Calculated properties

the gas-phase dissociative ionization e⁻ + MoCp2(OMe)2 → MoCp(OMe)2 + Cp⁺ + 2 e⁻
functional: r2SCAN-D4//ωB97X-D3(BJ)
remark: not checked against measurements
0 K thermochemical limit for the reaction: 10.47 eV

gas-phase dissociative electron attachment e⁻ + TiF(NMe2) → Ti(NMe2) + F⁻
functional: B2GP-PLYP-D3(BJ)//ωB97X-D3(BJ)
remark: not checked against measurements; a ground state's spin is unsure
0 K thermochemical limit for the reaction: 3.21 eV

ZnGaInO$_4$ (P2/m), Zn–Al complex (Zn$_{Ga}$–Al$_{Ga}$), Ga and Zn ordered in rows, charge 0, spin 1/2, about Cs symmetry, nucleus: In with 6 O at 2.15 to 2.23 Å, 4.42 Å from the atom with the most spin, mean of 2 alike
functional: PBEsol on HSE06 geometries
remark: the isotropic part lacks core polarization
A$_{iso}$(¹¹⁵In): -10.2 MHz
axial hyperfine parameter b for indium-115 (with A∥ = a + 2b): 0.50 MHz

Ba (Cmcm), r2SCAN-optimized geometry with lattice parameters a < c < b
functional: DFT-r2SCAN
remark: the structure isn't fully relaxed; the lattice has imaginary phonons at 295 K in one or more functionals
ballistic conductance per unit area across the (111) plane: 0.237 ×10¹⁵ S/m²